Computed values

| Crystal | System | Theory | Remark | Potential energy (relative to the slab at rest and the projectile far away) [eV] |
|---|---|---|---|---|
| bare Mo(110) surface | one impact of a neutral 25 eV Ne atom, incident along the normal, aimed at a point 0.1 Å from the highest Mo atom, on a line that passes 0.10 Å from Mo at the top and 1.47 Å from Mo 2.1 Å below the top, slab at 0 K, at the moment of the greatest force on the projectile | RPBE on r2SCAN geometries | not checked against measurements; one trajectory, not a mean | 21.46 |
| isolated h-BN monolayer | one impact of a neutral 25 eV Cl atom, incident along the normal, on a line that passes 0.71 Å from B at the top and 0.73 Å from N at the top, slab at 0 K, at the moment of the greatest force on the projectile | RPBE on r2SCAN geometries | not checked against measurements; one trajectory, not a mean | 12.23 |
| β-Si3N4 (0001) face with 6.0 Si–H/nm² plus 6.0 NH/nm² | one impact of a neutral 25 eV Ar atom, incident along the normal, aimed at a point 0.1 Å from the highest Si atom, on a line that passes 0.90 Å from H 1.0 Å above the top and 0.10 Å from Si 0.1 Å below the top, slab at 0 K, at the moment of the greatest force on the projectile | RPBE on r2SCAN geometries | not checked against measurements; one trajectory, not a mean | 15.25 |
| clean monoclinic ZrO2(-111) surface | one impact of a neutral 25 eV Ar atom, incident along the normal, on a line that passes 0.79 Å from O 1.2 Å below the top and 1.61 Å from Zr 1.2 Å below the top, slab at 0 K, at the moment of the greatest force on the projectile | RPBE on r2SCAN geometries | not checked against measurements; one trajectory, not a mean | 12.65 |
| Si(111), with one H on each top Si atom, after 5.2 exchanges per nm² of H for F | one impact of a neutral 25 eV Ar atom, incident along the normal, aimed at a point 0.1 Å from the highest Si atom, on a line that passes 0.10 Å from H 1.5 Å above the top and 0.10 Å from Si at the top, slab at 0 K, at the moment of the greatest force on the projectile | r²SCAN | not checked against measurements; one trajectory, not a mean | 7.43 |
| Ge(100)-(2×1), with one Cl on each dimer atom | one impact of a neutral 25 eV Ar atom, incident along the normal, on a line that passes 0.71 Å from Ge 2.6 Å below the top and 1.29 Å from Ge 4.0 Å below the top, slab at 0 K, at the moment of the greatest force on the projectile | r2SCAN+rVV10 on r2SCAN geometries | not checked against measurements; one trajectory, not a mean | 17.43 |
| bare Ru(0001) surface | one impact of a neutral 25 eV O atom, incident along the normal, aimed at a point 0.1 Å from the highest Ru atom, on a line that passes 0.10 Å from Ru at the top and 1.48 Å from Ru 2.0 Å below the top, slab at 0 K, at the moment of the greatest force on the projectile | RPBE on r2SCAN geometries | not checked against measurements; the pseudopotentials make the closest collision's repulsion too high; one trajectory, not a mean | 22.73 |
| WSe2 monolayer | one impact of a neutral 25 eV Ar atom, incident along the normal, aimed at a point 0.1 Å from the middle of the widest gap between the top atoms, on a line that passes 1.81 Å from Se at the top and 1.94 Å from Se at the top, slab at 0 K, at the moment of the greatest force on the projectile | r2SCAN+rVV10 on r2SCAN geometries | not checked against measurements; one trajectory, not a mean | 11.93 |
| initially bare TiN(100), after 2.8 exchanges per nm² of N for 3 Cl | one impact of a neutral 25 eV Ar atom, incident along the normal, aimed at a point 0.1 Å from the highest Ti atom, on a line that passes 0.10 Å from Ti at the top and 0.09 Å from N 1.9 Å below the top, slab at 0 K, at the moment of the greatest force on the projectile | PBEsol on r2SCAN geometries | not checked against measurements; one trajectory, not a mean | 15.10 |
| substrate-free graphene | one impact of a neutral 50 eV Ar atom, incident along the normal, on a line that passes 0.76 Å from C at the top and 0.86 Å from C at the top, slab at 0 K, at the moment of the greatest force on the projectile | RPBE on r2SCAN geometries | not checked against measurements; one trajectory, not a mean | 22.61 |